DFT results

compound & system & functional & remark & core-level C 1s binding-energy shift (relative to C bonded to 3 H and N in gaseous Hf(NMe2)4, a mean over 8 such atoms) [eV] \\
\hline
pristine (10-10) facet of β-phase Si3N4 & C atom (in C6H17HfN3; bonded to 3 H and N; 4.6 Å above the adsorbate-free surface's top heavy atom; one of 3 alike) of reacted Hf(NMe2)4 (split into C6H17HfN3 (on N and Si), H (on N) and C2H6N (on Si)), coverage 0.76 × 10¹⁴ cm⁻² & PBEsol ΔSCF on r2SCAN+rVV10 geometries & not checked against measurements; other products may be lower & 1.44 \\